Computed values

At the r2SCAN meta-GGA level, TaHf2Mo3Al2 in C2 (on the lattice of TaNb2Mo3Al2) shows a density of states within about 0.2 eV of the Fermi level of 0.978 states/eV per atom.
At the GGA-PBEsol level, InAlCa in I4/mmm, No. 139 shows a volume of 24.6 Å³ per atom.
According to r2SCAN meta-GGA, silver metaborate in Cc, No. 9 (remark: doubtful: two programs disagree under PBEsol) has a lattice constant a of 4.278 Å.
According to HSE06 hybrid DFT, IrMoZrHf in P4mm, No. 99 has a density of states within about 0.2 eV of the Fermi level of 0.637 states/eV per atom and a mean Fermi velocity of 4.198 10⁵ m/s.
According to r2SCAN meta-GGA, V2ScYO8 in I-4, No. 82 ((001) biaxial strain, ε = +0.75%) has an energy relative to the unstrained cell of 1.202 meV/atom and a mean in-plane stress, positive in tension of 2.271 GPa.
At the HSE06 hybrid DFT level, ZnMoN2 in P63/mmc (+1.5% biaxial strain in the (10-10) plane, other dimensions held) shows a computed band gap of 0.78 eV.
At the r²SCAN+D3(BJ) level, PdNa2S2 in Immm, No. 71 shows a hole mass (harmonic mean over directions) of 1.168 m_e.
According to MACE-MPA-0 (machine-learned potential), BaGeAs2O8 in C2/m has a volume of 14.9 Å³ per atom.